1. amorphous In-Ga-Zn oxide (In:Ga:Zn = 2:1:3), Zn atom (bonded to 4 O at 1.90 to 2.08 Å) (the higher in coupling of 2 such), defect-free, quenched sample 1: DFT-r2SCAN (remark: such values missed their lab check; a learned potential made the glass) ⁶⁷Zn NMR quadrupolar coupling parameter C_Q 21.3 MHz, quadrupole asymmetry parameter η 0.41
2. side-chain bond scission in cyclo[C(C(C)(CH₃))CHCHC(CO)CHCH]* to form cyclo[C(C(C)(CH₂))CHCHC(CO)CHCH]* and H* on Ru(10-11): rev-vdW-DF2 (remark: this method missed its lab check) Ea from the adsorbed reactant 0.68 eV